Computed values

Crystal, Symmetry, Method, Result
Sr₂MgAu₃Sn₄, P4̄m2, r²SCAN, interband ε2 (3 eV) 13; interband ε2 (5 eV) 5.1
Zr4PdSn, P4/mcc, r²SCAN, interband ε2 (0.5 eV) 74; interband ε2 (0.75 eV) 56; interband ε2 (1 eV) 42; interband ε2 (1.25 eV) 28; interband ε2 (1.5 eV) 24; interband ε2 (2 eV) 19
Mg₂Pd₃Sb₂, R3m, r²SCAN, interband ε2 (0.5 eV) 46; interband ε2 (0.75 eV) 23; interband ε2 (1 eV) 14; interband ε2 (1.25 eV) 9.4; interband ε2 (1.5 eV) 5.7; interband ε2 (2 eV) 5.2
BaMgSi, P4/nmm, r²SCAN, interband ε2 (3 eV) 16; interband ε2 (5 eV) 5.1